First-principles data

Crystal & Space group & Case & Method & Result \\
\hline
LiTl2InCl6 & I4/m & - & r2SCAN+rVV10 & net moment 0.0 μB per atom \\
SiO2: α-quartz with 1 O and 1 P added, and 1 Si removed, in charge state +1, structure bf7c5b & - & - & our DFT code (PBEsol) & energy from the start -0.02 eV \\
Li$_2$ZrTeO$_6$ & R3 & - & r2SCAN & density 5.11 g/cm³; cohesive energy 5.11 eV/atom \\
Ru: the Ru(0001) surface with 1 N, 1 O, 1 Ru and 1 H added, structure c49d91 & - & - & our DFT code (PBEsol) & energy from the start -0.38 eV \\
Pb$_2$(HF$_2$)(PF$_6$)F$_2$ & P-1 & - & r2SCAN with spin-orbit coupling & spin splitting at the valence edge in r2SCAN 0.000 meV; Rashba coefficient of the valence edge in r2SCAN 0.00 eV Å; spin splitting at the conduction edge in r2SCAN 0.000 meV; Rashba coefficient of the conduction edge in r2SCAN 0.00 eV Å; valley splitting of the valence edge in r2SCAN 0.000 meV \\
Cs$_2$Li$_3$InO$_4$ & Ibam & - & evGW0 & theoretical band gap 5.6 eV \\
BaSn3 & Pm-3m & (111) surface & PBE & surface energy 0.2 J/m² \\
TiGeAs & P4/nmm & (111) face & r2SCAN & work function 4.6 eV \\
calcite-type ScBO$_3$ & - & - & r2SCAN & hole self-trapping energy 0.73 eV; depth of the self-trapped hole's level 1.94 eV \\
H$_3$CO–Si(O)(O)–Si–H surface dimer at −1% strain & - & - & VASP (PBE, initial state) & Si 2p shift of the left atom 1.47 eV; Si 2p shift of the right atom -0.06 eV \\
Cu3Mg2TaO6 & C2/m & - & r2SCAN & net moment 0.0 μB per atom \\
AgCdCr$_2$O$_8$ & C2/m & - & r2SCAN+U & volume 14 Å³ per atom \\
TaV$_2$SbO$_{10}$ & P2$_1$/c & - & r2SCAN+rVV10 & volume 14 Å³ per atom \\
Ga-doped GeSi (10% Si, [Ga] = 10^20.47 cm⁻³) grown at 900 °C & - & - & VASP (PBEsol with hybrid band edges) & log10 of the holes per cm³ 20.47; log10 of the solubility per cm³ 20.62 \\
GaAlS$_3$ & P-3m1 & (0001) face & r2SCAN+D4 & ionization potential 7.6 eV \\
Pt13Cu2Zn5 & P2/m & - & r2SCAN & net moment 0.0 μB per atom \\